Computed values

Q: What does PET-OMat-S (machine-learned potential) give for TiPdAuIn (F-43m)?
A: The G_VRH is 23.39 GPa, the Young's modulus (Voigt–Reuss–Hill average) is 66.17 GPa, the elastic stiffness coefficient c11 is 134.7 GPa, the elastic stiffness coefficient c12 is 126.1 GPa, the elastic stiffness coefficient c44 is 58.94 GPa and the Poisson's ratio (Hill) is 0.414.